Compound	Symmetry	System	Functional	Remark	Substitution energy [eV]
MoReSn2S8	P1	Ge substituting for Sn (site 1 of 2), 1 in 6	r²SCAN+rVV10	-	0.5
orthorhombic BaLa₃In₂	Pmc2₁	Pb at the In position (Pb_In) (10-fold site), 1 out of 8	PBEsol	-	-0.4
rhombohedral CoSe (cobalt(II) selenide)	R3m	Bi at the Se position (Bi_Se), 1 out of 15	PBEsol	-	1.2
1:2 ordered perovskite barium calcium tantalate	-	Nb at the Ta position (Nb_Ta), 1 out of 6	PBEsol	-	0.7
MgLa2Cu4Si3	P-4m2	Hg substituting for Mg, 1 in 4	HSE06	-	0.3
YSc4In3N8	Pm	C substituting for N (site 5 of 8), 1 in 16	MACE-MPA-0+D3(BJ) (machine-learned potential)	-	2.7
rhombohedral Ti₈C₅	R3̄m	Zn at the Ti position (Zn_Ti) (3-fold site), 1 out of 16	HSE06	-	2.2
ferroelectric LiNbO3	R3c	Si substituting for Li, 1 in 8	r²SCAN+rVV10	-	2.7
monoclinic La₄PtSeS₂	P2/m	P at the Se position (P_Se), 1 out of 4	r²SCAN+SOC	doubtful: it includes the strain energy of another functional's geometry	0.9
magnesium metasilicate post-perovskite	Cmcm	Hf at the Mg position (Hf_Mg), 1 out of 12	HSE06	doubtful: two programs disagree under PBEsol	4.0
cubic MgZr₃O	Pm3̄m	B at the O position (B_O), 1 out of 8	PBEsol	-	4.3
In3Ga5P2As6	Cm	Se substituting for As (site 2 of 6), 1 in 18	r²SCAN+D3(BJ)-ATM	doubtful	0.3
A15 trimolybdenum silicide	-	Cu at the Mo position (Cu_Mo), 1 out of 24	PET-OMat-S (machine-learned potential)	-	1.8
tetragonal SrIn₆Ga₂	P4/mmm	Tl at the Ga position (Tl_Ga), 1 out of 8	HSE06	-	0.4
Y2Ni4AlSi3	C222	Ge substituting for Si (4-fold site), 1 in 9	r2SCAN	-	0.3
Pb5S2Te3	C2/m	Bi substituting for Te (site 1 of 2), 1 in 9	vdW-DF2	doubtful: it includes the strain energy of another functional's geometry	1.7